Simulation summary

| compound | case | method | remark | optical dielectric constant along the a axis | ion-clamped dielectric constant along b | high-frequency dielectric constant along c |
|---|---|---|---|---|---|---|
| rutile TiO2 supercell (8 formula units) containing 2 oxygen vacancies and 4 Sc substituting for Ti | minimum-energy configuration among those examined, no residual stress, sp. gr. P1, rutile parent-cell axes (a ≤ b) | DFT (PBEsol) | the same calculation in PBEsol on the r2SCAN+rVV10 structure missed its lab check; the rutile cell is probably only metastable | 4.97 | 5.36 | 5.41 |
| perovskite (CaTiO3)_8 containing 1 Ti-site Al and 1 O-site F | zero-stress geometry in P1, lowest-energy atomic arrangement found, axes chosen so that apc ≤ bpc ≤ cpc | PBEsol on r2SCAN+rVV10 geometries | this method missed its lab check | 5.77 | 5.81 | 5.68 |
| perovskite SrTiO3 with 1 Sr replaced by Ba in a supercell of 4 formula units | (111) film at 0% biaxial strain, space group Pm, pseudocubic axes a ≤ b ≤ c | r2SCAN+rVV10 | not checked against measurements; for one orientation of the dopants; from finite fields, so perhaps 2-3% low | 5.53 | 5.50 | 5.50 |
| LaAlO3 with the perovskite structure | pseudomorphic (110) layer, equibiaxial strain +2%, crystal symmetry C2/c, pseudocubic axis convention a ≤ b | DFT-LDA | the same calculation in PBEsol on the r2SCAN+rVV10 structure missed its lab check | 4.71 | 4.71 | 4.79 |
| (111) SrTiO3/LaAlO3 perovskite SL | repeat unit of 1 + 1 cation layers, cell fully relaxed in I-4, pseudocubic a, b, c from shortest to longest | PBEsol on r2SCAN+rVV10 geometries | this method missed its lab check; its symmetry isn't settled | 5.22 | 5.22 | 5.30 |
| CaHfO3 with the perovskite structure | (111) film, 0% epitaxial strain, P21/c structure, pseudocubic cell with a ≤ b ≤ c | PBEsol on r2SCAN+rVV10 geometries | this method missed its lab check | 4.38 | 4.46 | 4.46 |
| BaTiO3 with the perovskite structure | (001) film clamped to the lattice of SrMoO3, space group Cm, pseudocubic axes a ≤ b | DFT (PBEsol) | the same calculation in PBEsol on the r2SCAN+rVV10 structure missed its lab check | 6.24 | 6.24 | 5.72 |
| anatase TiO2 | (101) film at +2% biaxial strain, space group C2/m, the ideal anatase cell's axes | PBEsol on r2SCAN+rVV10 geometries | this method missed its lab check | 7.05 | 6.66 | 6.30 |
| Al-substituted rutile TiO2 (16-f.u. supercell, 2 Al_Ti, 1 oxygen vacancy) | lowest arrangement found, stress-free, space group Fmm2, the ideal rutile cell's axes a ≤ b | PBEsol on r2SCAN+rVV10 geometries | this method missed its lab check | 6.22 | 6.22 | 7.67 |
| rutile-type TiO2–SiO2 superlattice with (100) interfaces | 1/3 cation-layer sequence, stress-free, sp. gr. P2/m, ideal rutile axis convention | PBEsol on r2SCAN+rVV10 geometries | this method missed its lab check | 4.27 | 4.40 | 5.23 |
| rutile cell of 8 TiO2 formula units in which zirconium replaces 1 of the titanium atoms | fully strained epitaxial (110) film on MoO2, monoclinic Cm phase, ideal rutile axes, a ≤ b | DFT (PBEsol) | the same calculation in PBEsol on the r2SCAN+rVV10 structure missed its lab check; for one orientation of the dopants | 6.14 | 6.14 | 7.71 |
| Be-substituted rocksalt MgO (2 Be_Mg per 16-f.u. cell) | one quasi-random atomic arrangement, (111) film strained +2% along both in-plane directions, symmetry P1, pseudo-cubic axes a, b, c from shortest to longest | PBEsol on r2SCAN+rVV10 geometries | this method missed its lab check | 3.20 | 3.20 | 3.22 |
| Bi-substituted rutile TiO2 with interstitial hydrogen (8-f.u. supercell, 1 Bi_Ti, 1 H_i) | minimum-energy configuration among those examined, no residual stress, sp. gr. P1, rutile parent-cell axes (a ≤ b) | DFT-LDA | the same calculation in PBEsol on the r2SCAN+rVV10 structure missed its lab check | 6.80 | 6.96 | 7.98 |
| 4-formula-unit perovskite SrTiO3 cell containing 1 Ti in place of Sr and 1 vacant Sr site | zero-stress geometry in P1, lowest-energy atomic arrangement found, axes chosen so that apc ≤ bpc ≤ cpc | DFT-LDA | the same calculation in PBEsol on the r2SCAN+rVV10 structure missed its lab check | 5.70 | 5.59 | 5.23 |
| rutile TiO2 with 3 Si for Ti in 8 formula units | one quasi-random cell, stress-free, space group P-1, the ideal rutile cell's axes a ≤ b | DFT (PBEsol) | the same calculation in PBEsol on the r2SCAN+rVV10 structure missed its lab check; functionals give different space groups | 5.65 | 5.62 | 6.65 |
| perovskite SrTiO3 with 1 Hf for Ti in 8 formula units | stress-free, space group R3, pseudocubic axes a ≤ b ≤ c | PBEsol on r2SCAN+rVV10 geometries | this method missed its lab check | 5.81 | 5.81 | 5.81 |
| Ti-site co-substituted BaTiO3 perovskite (1 Al + 1 Ta, 8-f.u. cell) | lowest-energy config. found, stress = 0, SG Cm, pseudocubic a ≤ b ≤ c | DFT-LDA | the same calculation in PBEsol on the r2SCAN+rVV10 structure missed its lab check | 5.97 | 5.92 | 5.92 |
| anatase TiO2:Sr,F (1 Sr replacing Ti, 2 F replacing O, 8-formula-unit cell) | lowest-energy configuration in the search, zero-stress geometry, symmetry P-42m, a ≤ b along the parent anatase axes | PBEsol on r2SCAN+rVV10 geometries | this method missed its lab check | 5.54 | 5.54 | 5.27 |
| perovskite SrTiO3 with 5 Zr for Ti in 8 formula units | one quasi-random cell, stress-free, space group P1, pseudocubic axes a ≤ b ≤ c | DFT-LDA | the same calculation in PBEsol on the r2SCAN+rVV10 structure missed its lab check | 5.04 | 5.06 | 5.16 |
| Y-substituted perovskite SrHfO3 (1 Y_Hf + 1 H_i per 8 f.u.) | zero-stress geometry in P1, lowest-energy atomic arrangement found, axes chosen so that apc ≤ bpc ≤ cpc | DFT (PBEsol) | the same calculation in PBEsol on the r2SCAN+rVV10 structure missed its lab check | 4.37 | 4.29 | 4.38 |
| 8-formula-unit perovskite CaTiO3 cell containing 2 La in place of Ca and 1 vacant Ca site | lowest arrangement found, stress-free, space group Pmm2, pseudocubic axes a ≤ b ≤ c | DFT-LDA | the same calculation in PBEsol on the r2SCAN+rVV10 structure missed its lab check | 6.03 | 6.29 | 5.92 |
| defective SrTiO3 (perovskite, 4 f.u. cell, 1 Sr vacancy + 1 O vacancy) | zero-stress geometry in P1, lowest-energy atomic arrangement found, axes chosen so that apc ≤ bpc ≤ cpc | DFT (PBEsol) | the same calculation in PBEsol on the r2SCAN+rVV10 structure missed its lab check | 5.43 | 5.21 | 5.01 |
| Ca2TiO4 in the Ruddlesden-Popper structure | (001)-oriented film, 0% in-plane biaxial strain, Pbca phase, ideal RP cell axes, a ≤ b | DFT (PBEsol) | the same calculation in PBEsol on the r2SCAN+rVV10 structure missed its lab check | 5.13 | 5.13 | 4.80 |
| rutile cell of 8 TiO2 formula units in which tin replaces 1 of the titanium atoms | (110) layer locked in plane to the IrO2 lattice, P1 space group, parent rutile cell with b ≥ a | PBEsol on r2SCAN+rVV10 geometries | this method missed its lab check | 7.06 | 7.05 | 7.77 |